{"compound": "La6IrRhO14", "space_group": "C2/m", "method": "HSE06 hybrid DFT", "remark": "doubtful", "calculated band gap [eV]": 0.92}